compound & space group & system & theory & result \\
\hline
Li7Sn2 & Cmmm & (110) surface, 11.9 Å film & PBEsol & mean distance to the nearest neighbour 2.671 Å; distance between the film's outermost nuclei 10.28 Å; shortest distance between two atoms 2.569 Å \\
SnGeSb$_2$Se$_2$Te$_3$(010) & No. 8 & thickness t = 8.9 Å & PBEsol & mean distance to the nearest neighbour 2.772 Å; distance between the film's outermost nuclei 6.586 Å; shortest distance between two atoms 2.510 Å \\
ThGe2 & I41/amd & (110) surface, 5.7 Å film & r2SCAN & mean distance to the nearest neighbour 2.657 Å; distance between the film's outermost nuclei 3.968 Å; shortest distance between two atoms 2.471 Å \\
Al2SeS & - & sheet & PBE & mean distance to the nearest neighbour 2.377 Å; height between the outermost atoms 5.053 Å; lattice constant a 3.679 Å; mean distance from Al to its 4 nearest neighbours 2.449 Å \\
wurtzite BP(10$\bar{1}$0) & No. 186 & thickness t = 13.8 Å & PBE & mean distance to the nearest neighbour 1.931 Å; distance between the film's outermost nuclei 12.04 Å; shortest distance between two atoms 1.832 Å \\
delta-GaSe & No. 186 & 2D sheet, N = 4 layers & r2SCAN+D3(BJ) & mean distance to the nearest neighbour 2.445 Å; height between the outermost atoms 28.87 Å; mean spacing of the layers 8.041 Å \\
orthorhombic SrSnO$_3$(100) & No. 62 & thickness t = 11.6 Å & PBE & mean distance to the nearest neighbour 2.141 Å; distance between the film's outermost nuclei 10.86 Å; shortest distance between two atoms 1.969 Å \\
Fe$_2$Co$_3$Ga(110) & No. 123 & thickness t = 6.0 Å & PBEsol & mean distance to the nearest neighbour 2.390 Å; distance between the film's outermost nuclei 4.566 Å; shortest distance between two atoms 2.359 Å \\
FeSi & - & (001) surface slab, approximately 9 Å thick, with Ni on the outermost Fe sites & PBEsol & mean distance to the nearest neighbour 2.276 Å; height between the outermost atoms 7.250 Å; distance from a replaced site to the nearest atom of the rest of the film 2.245 Å \\
PtNiSi$_2$(010) & No. 26 & thickness t = 11.6 Å & r2SCAN & mean distance to the nearest neighbour 2.313 Å; distance between the film's outermost nuclei 10.33 Å; shortest distance between two atoms 2.261 Å \\
Os4Cd3Si3 & C2/m & (100) surface, 14.0 Å film & r2SCAN & mean distance to the nearest neighbour 2.509 Å; distance between the film's outermost nuclei 12.57 Å; shortest distance between two atoms 2.354 Å \\
ZrTiO4 & P2/c & (001) surface, 10.3 Å film & PBE & mean distance to the nearest neighbour 1.940 Å; distance between the film's outermost nuclei 8.775 Å; shortest distance between two atoms 1.795 Å \\